Calculated properties

DFT (PBEsol) predicts that InLiAg6S4 (space group I222, No. 23) has a density ρ of 5.496 g cm⁻³, an average nearest-neighbor distance of 2.412 Å, an a-axis lattice constant of 7.107 Å, a b-axis length of 7.808 Å, a lattice parameter c of 9.770 Å and a mean bond length at the Li site for 4-fold coordination of 2.436 Å.
DFT (PBEsol) predicts that ordered GaSb0.25P0.75 (space group P-43m, No. 215) has a density ρ of 4.651 g cm⁻³, an average nearest-neighbor distance of 2.410 Å, an a-axis lattice constant of 5.606 Å, a mean bond length at the Sb site for 4-fold coordination of 2.550 Å and a mean bond length at the P site for 4-fold coordination of 2.390 Å.
DFT (PBE) predicts that Mo3SiC4 (space group P-43m) has a density ρ of 6.123 g cm⁻³, an average nearest-neighbor distance of 1.945 Å, an a-axis lattice constant of 4.621 Å, a mean bond length at the Si site for 4-fold coordination of 1.886 Å and a mean bond length at the Mo site for 4-fold coordination of 2.042 Å.
DFT (PBEsol) gives Ni3PtAs8 (space group R-3) a density ρ of 8.340 g cm⁻³, an average nearest-neighbor distance of 2.378 Å, an a-axis lattice constant of 8.181 Å, a lattice parameter c of 10.00 Å, a mean bond length at the Pt site for 6-fold coordination of 2.480 Å and a mean bond length at the Ni site for 6-fold coordination of 2.378 Å.
DFT (PBE) predicts that Fe2As (space group P-62m, No. 189) has a density ρ of 8.213 g cm⁻³, an average nearest-neighbor distance of 2.370 Å, an a-axis lattice constant of 6.064 Å, a lattice parameter c of 3.555 Å and a mean bond length at the As site for 9-fold coordination of 2.445 Å.
DFT (PBEsol) gives Mg3ZnSe4 (space group Cmmm) a density ρ of 4.767 g cm⁻³, an average nearest-neighbor distance of 2.681 Å, an a-axis lattice constant of 7.641 Å, a b-axis length of 10.85 Å, a lattice parameter c of 3.819 Å and a mean bond length at the Se site for 6-fold coordination of 2.705 Å.
DFT (PBEsol) gives Pd7PtGe4Si4 (space group Pm) a density ρ of 9.148 g cm⁻³, an average nearest-neighbor distance of 2.456 Å, an angle β between the conventional lattice vectors a and c of 90.13 °, a mean bond length at the Pt site for 10-fold coordination of 2.670 Å and a mean bond length at the Pd site for 10-fold coordination of 2.694 Å.
DFT (PBEsol) gives NbZrSr2O6 (space group Fm-3m, No. 225) a density ρ of 5.608 g cm⁻³, an average nearest-neighbor distance of 2.182 Å, an a-axis lattice constant of 8.140 Å, a mean bond length at the Nb site for 6-fold coordination of 1.998 Å and a mean bond length at the Zr site for 6-fold coordination of 2.071 Å.
DFT (PBEsol) gives ordered Sc0.6Al0.4N (space group Immm, No. 71) a density ρ of 4.227 g cm⁻³, an average nearest-neighbor distance of 2.120 Å, an a-axis lattice constant of 3.046 Å, a b-axis length of 4.387 Å, a lattice parameter c of 15.22 Å and a mean bond length at the Al site for 6-fold coordination of 2.138 Å.
r2SCAN meta-GGA gives Sn3GeS6Se2 (space group P1, No. 1) a density ρ of 3.745 g cm⁻³, an average nearest-neighbor distance of 2.355 Å, an a-axis lattice constant of 6.379 Å, a b-axis length of 6.481 Å, a lattice parameter c of 8.447 Å and a mean bond length at the Sn site for 4-fold coordination of 2.447 Å.
DFT (PBEsol) predicts that HfZr3Si4C8 (space group Cm) has a density ρ of 5.416 g cm⁻³, an average nearest-neighbor distance of 1.955 Å, an a-axis lattice constant of 21.68 Å, a b-axis length of 3.295 Å, a lattice parameter c of 5.802 Å and an angle β between the conventional lattice vectors a and c of 102.1 °.
DFT (PBEsol) gives Ru2Mn4SiGe (space group P-4m2, No. 115) (remark: doubtful) a density ρ of 9.012 g cm⁻³, an average nearest-neighbor distance of 2.492 Å, a mean bond length at the Si site for 8-fold coordination of 2.486 Å and a mean bond length at the Ge site for 8-fold coordination of 2.516 Å.
DFT (PBE) gives GaB5As6 (space group Cm, No. 8) a density ρ of 5.148 g cm⁻³, an average nearest-neighbor distance of 2.112 Å, an a-axis lattice constant of 13.14 Å, a b-axis length of 3.485 Å, a lattice parameter c of 8.397 Å and an angle β between the conventional lattice vectors a and c of 105.9 °.
DFT (PBEsol) gives GaIn5As2PSb3 (space group Pm, No. 6) a density ρ of 5.514 g cm⁻³, an average nearest-neighbor distance of 2.620 Å, an a-axis lattice constant of 7.618 Å, a b-axis length of 4.373 Å, a lattice parameter c of 10.76 Å and an angle β between the conventional lattice vectors a and c of 90.05 °.
DFT (PBE) predicts that ZnCd5O6 (space group C2/m, No. 12) has a density ρ of 7.728 g cm⁻³, an average nearest-neighbor distance of 2.291 Å, an a-axis lattice constant of 14.47 Å, a b-axis length of 3.315 Å, a lattice parameter c of 6.660 Å and an angle β between the conventional lattice vectors a and c of 103.3 °.
DFT (PBE) gives WAlN2 (space group Cm) a density ρ of 10.28 g cm⁻³, an average nearest-neighbor distance of 2.050 Å, an a-axis lattice constant of 11.68 Å, a b-axis length of 2.820 Å, a lattice parameter c of 7.519 Å and an angle β between the conventional lattice vectors a and c of 110.8 °.
DFT (PBE) gives Ca3Si5Ge (space group R3, No. 146) a density ρ of 2.794 g cm⁻³, an average nearest-neighbor distance of 2.622 Å, an a-axis lattice constant of 6.793 Å, a lattice parameter c of 14.87 Å, a mean bond length at the Ge site for 3-fold coordination of 2.489 Å and a mean bond length at the Si site for 3-fold coordination of 2.424 Å.
DFT (PBE) predicts that Bi2AuAgK4 (space group C2/m, No. 12) has a density ρ of 4.979 g cm⁻³, an average nearest-neighbor distance of 3.221 Å, an a-axis lattice constant of 8.255 Å, a b-axis length of 10.79 Å, a lattice parameter c of 6.581 Å and an angle β between the conventional lattice vectors a and c of 90.56 °.
DFT-LDA gives SnTiMgO5 (space group Cmc21, No. 36) a density ρ of 4.720 g cm⁻³, an average nearest-neighbor distance of 1.928 Å, an a-axis lattice constant of 3.807 Å, a b-axis length of 9.955 Å, a lattice parameter c of 10.06 Å and a mean bond length at the Ti site for 6-fold coordination of 1.971 Å.
rev-vdW-DF2 gives PbGe3STe3 (space group Pm, No. 6) a density ρ of 6.291 g cm⁻³, an average nearest-neighbor distance of 2.688 Å, an a-axis lattice constant of 4.513 Å, a b-axis length of 4.147 Å, an angle β between the conventional lattice vectors a and c of 90.55 ° and a mean nearest-neighbour distance of Te of 2.784 Å.
DFT (PBEsol) predicts that SnNi2Ti2Si (space group Pmn21, No. 31) has a density ρ of 6.859 g cm⁻³, an average nearest-neighbor distance of 2.410 Å, an a-axis lattice constant of 3.773 Å, a b-axis length of 6.517 Å, a lattice parameter c of 7.087 Å and a mean bond length at the Sn site for 9-fold coordination of 2.673 Å.
DFT (PBE) gives Ga2InSc3N6 (space group C2/m, No. 12) a density ρ of 5.810 g cm⁻³, an average nearest-neighbor distance of 2.170 Å, an a-axis lattice constant of 10.06 Å, a b-axis length of 4.476 Å, a lattice parameter c of 6.349 Å and an angle β between the conventional lattice vectors a and c of 108.8 °.
r2SCAN meta-GGA gives RbKSr6 (space group P-6m2) a density ρ of 2.180 g cm⁻³, an average nearest-neighbor distance of 4.352 Å, an a-axis lattice constant of 8.887 Å, a lattice parameter c of 7.243 Å and a mean bond length at the Sr site for 12-fold coordination of 4.434 Å.
rVV10 predicts that WMo2ZrTe8 (space group Pm, No. 6) has a density ρ of 7.545 g cm⁻³, an average nearest-neighbor distance of 2.806 Å, an a-axis lattice constant of 6.616 Å, a b-axis length of 3.588 Å, a lattice parameter c of 13.82 Å and an angle β between the conventional lattice vectors a and c of 93.64 °.